{"compound": "orthorhombic TiNb2TaC4", "space_group": "Pmmm", "method": "GGA-PBEsol", "formation enthalpy [eV/atom]": -0.75}
{"compound": "orthorhombic Cu2SnTe3", "space_group": "Imm2", "system": "pressure: 1.5 GPa", "method": "HSE", "remark": "doubtful", "theoretical bandgap energy [eV]": 0.29}
{"compound": "orthorhombic Nb3V2Cr", "space_group": "Cmmm", "system": "(001)-plane biaxial strain: +2.4%", "method": "r²SCAN", "average volume per atom [Å3/atom]": 15.7}
{"compound": "rhombohedral Pb3Bi2Se6", "space_group": "R-3m", "method": "DFT-LDA", "average volume per atom [Å3/atom]": 27.5}
{"compound": "cubic MgSiF6 (magnesium hexafluorosilicate)", "space_group": "Fm-3m", "method": "SevenNet-0 (machine-learned potential)", "lowest zone-center optical phonon frequency (negative if imaginary) [1/cm]": -59.67}
{"compound": "Hf2SnS4Se2", "space_group": "P3m1", "method": "SevenNet-l3i5+D3(BJ) (machine-learned potential)", "formation enthalpy [eV/atom]": -1.22}
{"compound": "monoclinic SrCaZnTeO6", "space_group": "Cm", "method": "GGA-PBEsol", "average volume per atom [Å3/atom]": 12.2}
{"compound": "cubic CaZnAgIn", "space_group": "F-43m", "method": "HSE", "average volume per atom [Å3/atom]": 21.4}
{"compound": "YGe2NbO8", "space_group": "I-4", "method": "GGA-PBEsol", "polycrystalline shear modulus in the Voigt-Reuss-Hill approximation [GPa]": 76.77, "Young's modulus (Voigt–Reuss–Hill average) [GPa]": 204.8, "elastic stiffness coefficient c11 [GPa]": 373.8, "elastic stiffness coefficient c12 [GPa]": 168.6, "elastic stiffness coefficient c13 [GPa]": 130.1}
{"compound": "hexagonal LaLuO3 (lanthanum lutetium oxide)", "space_group": "P-6m2", "method": "GGA-PBEsol", "lowest zone-center optical phonon frequency (negative if imaginary) [1/cm]": 82.31, "average electronic part of the relative permittivity": 3.743, "directionally averaged long-wavelength refractive index": 1.935, "birefringence n_∥ − n_⊥ relative to the optic axis": 0.275}
{"compound": "Al7NP6", "space_group": "I-4m2", "method": "HSE", "density ρ [g/cm^3]": 2.473, "nearest-neighbor distance averaged over all atoms [Å]": 2.282, "unit cell dimension a [Å]": 3.774, "lattice constant c [Å]": 36.66, "Al-site bond length averaged over the 4 nearest neighbours [Å]": 2.304}
{"compound": "cubic KNaCdSn", "space_group": "F-43m", "method": "r²SCAN", "density ρ [g/cm^3]": 4.506, "nearest-neighbor distance averaged over all atoms [Å]": 3.274, "unit cell dimension a [Å]": 7.561, "Cd-site bond length averaged over the 8 nearest neighbours [Å]": 3.274}
{"compound": "orthorhombic ordered In0.25Al0.75N", "space_group": "Amm2", "method": "HISS", "theoretical lowest direct bandgap [eV]": 3.995}
{"compound": "tetragonal PdInAgCu", "space_group": "P4mm", "method": "GGA-PBEsol", "average volume per atom [Å3/atom]": 15.9}
{"compound": "NbW3", "space_group": "P4/mmm", "method": "DFT-LDA", "elastic-constant Debye temperature T_D [K]": 371.6}
{"compound": "monoclinic ordered FrTlI1.5Br0.5", "space_group": "Pm", "system": "[001] axis strained uniaxially by +1%", "method": "HSE", "theoretical bandgap energy [eV]": 3.76}